RuPdSb [F-43m, #216]
functional: PET-OMAD-S (machine-learned potential)
speed of sound (longitudinal, polycrystalline): 4.815 km/s
vt (polycrystal): 2.306 km/s
Debye temperature from elastic constants: 293.6 K

ordered In0.2Ga0.8Sb(010) surface [Imm2, #44], 10.9 Å film
functional: r2SCAN
E_surf: 0.56 J m-2

Pb4At7I [Cm, #8]
functional: HSE06
remark: doubtful: it includes the strain energy of another functional's geometry
formation energy referenced to the P63mc phases of PbAt2 and PbI2: 0.111 meV per atom

K2CdCl4(100) surface [C2/m, #12], 17.2 Å film
functional: r2SCAN+D3(BJ)
ionization potential: 6.41 eV